crystal  system  theory  remark  ΔE_ads relative to the clean surface (positive = weaker adsorption) [eV]
BH₃ on F-precovered Ir(111) (13.6 F/nm²)  periodic surface cell of 1.03 square nanometres  r2SCAN+rVV10//rev-vdW-DF2  the same calculation in rev-vdW-DF2 missed its lab check on clean surfaces; it binds differently on the clean surface  3.00